rSCAN run on Al2PtHf6 [P-62m, no. 189], +1.6% [1-100] uniaxial strain finished: density of states within about 0.2 eV of the Fermi energy = 0.741 states/eV per atom, strain energy Es = 2.496 meV per atom, longitudinal stress in uniaxial tension (+) or compression (−) = 2.532 GPa
LAK run on Li2CaZrAs4 [P4mm], -0.75% biaxial strain in the (110) plane finished: density of states within about 0.2 eV of the Fermi energy = 0.315 states/eV per atom, strain energy Es = 0.747 meV per atom, average in-plane normal stress (+ tensile, − compressive) = -0.875 GPa
mBEEF run on Co2RuTa [I4/mmm, no. 139], (001) biaxial strain, ε = +0.8% finished: density of states within about 0.2 eV of the Fermi energy = 0.702 states/eV per atom, mean carrier speed at the Fermi energy = 3.339 10⁵ m/s
rVV10 run on MnCo3 [P-6m2] (remark: doubtful) finished: density of states within about 0.2 eV of the Fermi energy = 1.379 states/eV per atom, mean carrier speed at the Fermi energy = 2.630 10⁵ m/s, spin polarisation in the vicinity of the Fermi level = 1.24 %, shear modulus (VRH average) = 114.6 GPa, VRH-averaged elastic modulus E = 291.5 GPa, elastic modulus C11 = 378.9 GPa
rev-vdW-DF2 run on B11 AgTi, -0.8% [110] uniaxial strain finished: density of states within about 0.2 eV of the Fermi energy = 0.549 states/eV per atom
DFT (LDA) run on Sn3Au3AgIn2 [P3m1, no. 156], +6.75% shear deformation between [11-20] and [0001] (remark: doubtful) finished: density of states within about 0.2 eV of the Fermi energy = 0.330 states/eV per atom
DFT-PBEsol run on L12 AgPt3 [Pm-3m, no. 221], ε = +2.25% along [111], all other strain components zero finished: density of states within about 0.2 eV of the Fermi energy = 0.944 states/eV per atom, mean carrier speed at the Fermi energy = 4.118 10⁵ m/s, strain energy Es = 8.156 meV per atom, longitudinal stress in uniaxial tension (+) or compression (−) = 7.372 GPa
hybrid DFT (HSE06) run on FePd2Co2 [I4mm, no. 107] finished: density of states within about 0.2 eV of the Fermi energy = 0.283 states/eV per atom, spin polarisation in the vicinity of the Fermi level = -27.08 %, largest on-site spin moment = 3.416 μB